Computed values

The (001) facet of Tb$_{2}$Ni$_{2}$Al in Immm, #71 (treated as non-magnetic) was studied in DFT (r2SCAN), where its surface energy equals 1.2 J m-2.

The (211) surface of BaScO3 in Pm-3m was studied in DFT (r2SCAN), where its surface energy equals 0.8 J m-2.

Within r2SCAN+rVV10, the (10$\bar{1}$4) facet of Sc$_{2}$PTe in R$\bar{3}$m, #166 is found to have a surface energy of 0.8 J m-2.

Within DFT (r2SCAN), the (11$\bar{2}$0) facet of Ag$_{2}$InGaO$_{4}$ in P$\bar{3}$m1, #164 is found to have a surface energy of 0.8 J m-2.

Within r2SCAN+rVV10, the (201) facet of paraelectric antimony sulfoiodide is found to have a surface energy of 0.2 J m-2.

The (21$\bar{3}$2) facet of ThFeCo$_{4}$ in P$\bar{6}$m2, #187 was studied in DFT (r2SCAN), where its surface energy equals 2.0 J m-2.

The (121) facet of SrI2-type calcium chloride was studied in DFT (r2SCAN), where its surface energy equals 0.3 J m-2.

Within DFT (r2SCAN), the (331) surface of pyrochlore La2Hf2O7 in Fd-3m is found to have a surface energy of 1.3 J m-2.

The (100) facet of NaCu$_{7}$In$_{8}$Te$_{16}$ in I$\bar{4}$, #82 was studied in DFT (r2SCAN) (remark: perhaps lowered by a distortion), where its surface energy equals 0.4 J m-2.

Within DFT (r2SCAN), the (10$\bar{1}$3) facet of YPtAs in P6$_{3}$/mmc, #194 is found to have a surface energy of 1.2 J m-2.

The (211) facet of antiperovskite Ni$_{3}$InN (treated as non-magnetic) was studied in DFT (r2SCAN), where its surface energy equals 1.5 J m-2.

The (001) surface of ScZr2Si2 in P4/mbm was studied in DFT (r2SCAN), where its surface energy equals 2.1 J m-2.

Within DFT (r2SCAN), the (0001) facet of K$_{3}$Mn$_{2}$O$_{8}$ in R$\bar{3}$m, #166 is found to have a surface energy of 0.2 J m-2.

Within DFT (r2SCAN), the (010) surface of Ni2Co3O8 in Imm2 is found to have a surface energy of 1.4 J m-2.

The (10-12) surface of Cu4ScLa in #191 was studied in r2SCAN+rVV10, where its surface energy equals 1.4 J m-2.

The (10$\bar{1}$0) facet of NaPd$_{6}$Si$_{4}$ in P$\bar{6}$m2, #187 was studied in DFT (r2SCAN), where its surface energy equals 1.2 J m-2.

The (100) facet of CaPdIn$_{5}$ in P4/mmm, #123 was studied in DFT (r2SCAN), where its surface energy equals 0.7 J m-2.

Within DFT (r2SCAN), the (10$\bar{1}$2) facet of CeRh$_{3}$B$_{2}$ in P6/mmm, #191 is found to have a surface energy of 1.9 J m-2.

The (101) facet of Ba$_{2}$LuCuO$_{4}$ in P4/mmm, #123 was studied in DFT (r2SCAN), where its surface energy equals 0.8 J m-2.

Within DFT (r2SCAN), the (210) facet of In$_{3}$GaP$_{4}$ in P$\bar{4}$3m, #215 is found to have a surface energy of 1.0 J m-2.

The (121) facet of strontium gallium tantalate in I4/m, #87 was studied in r2SCAN+rVV10, where its surface energy equals 1.6 J m-2.

The (210) facet of Au$_{2}$CdSn in P2$_{1}$/m, #11 was studied in DFT (r2SCAN) (remark: perhaps lowered by a distortion), where its surface energy equals 0.6 J m-2.

The (01$\bar{1}$2) facet of MgMnF$_{6}$ in R$\bar{3}$, #148 was studied in r2SCAN+U, where its surface energy equals 0.4 J m-2.

Within DFT (r2SCAN), the (10$\bar{1}$7) facet of Sr$_{3}$La$_{4}$O$_{9}$ in R3, #146 is found to have a surface energy of 0.8 J m-2.

Within r2SCAN+rVV10, the (010) surface of MgCd3S4 in Pmn21 is found to have a surface energy of 0.6 J m-2.

The (10$\bar{1}$0) facet of Na$_{6}$MgO$_{4}$ in P6$_{3}$mc, #186 was studied in r2SCAN+rVV10, where its surface energy equals 0.6 J m-2.

Within DFT (r2SCAN), the (021) surface of HfPdAu2 in Pmmn is found to have a surface energy of 1.4 J m-2.

The (100) facet of K$_{2}$SnSe$_{3}$ in P2$_{1}$/c, #14 was studied in DFT (r2SCAN), where its surface energy equals 0.1 J m-2.

The (114) surface of Sc4NiIr3 in I4/mmm was studied in DFT (r2SCAN), where its surface energy equals 1.8 J m-2.

The (2-1-11) surface of Sr24Hf5SbO36 in P-3 was studied in DFT (r2SCAN), where its surface energy equals 0.9 J m-2.

Within DFT (r2SCAN), the (310) facet of antiperovskite Y$_{3}$InC is found to have a surface energy of 1.5 J m-2.

Within DFT (r2SCAN), the (11$\bar{2}$2) facet of MgNi$_{3}$Rh$_{3}$P$_{4}$ in P$\bar{6}$m2, #187 (treated as non-magnetic) is found to have a surface energy of 1.3 J m-2.